With PBEsol, we obtain for AgAs<sub>2</sub>LaZn (P3m1) (under +1.8% shear between [1-100] and [0001]) a ⟨d<sub>NN</sub>⟩ of 2.663 Å, a minimum first-shell coordination distance d<sub>min</sub> of As of 2.576 Å and a longest As bond length in the first coordination shell of 2.671 Å.
With PBEsol, we obtain for layered LiO<sub>2</sub>Ti (R-3m) (ε = +1.6% along [1-100], all other strain components zero) a ⟨d<sub>NN</sub>⟩ of 2.060 Å, a minimum first-shell coordination distance d<sub>min</sub> of O of 2.045 Å and a longest O bond length in the first coordination shell of 2.133 Å.